Simulation summary

formula	theory	remark	log10 of the compensating charge per cm³
ZnTe:P (N_P = 10^16.05 cm⁻³, T_growth = 575 °C, anion share = 1)	VASP (PBEsol with hybrid band edges)	an upper limit	12
500 °C-annealed WS2 with a MoS2 content of 10% and niobium doping of 10^20.55 cm⁻³ (growth conditions: 800 °C, anion share 0.85, 10^−2 bar hydrogen)	HSE06 defect energies with mass action	hydrogen from H2 or its compound with the anion, whichever gives it the lower chemical potential; an upper limit	12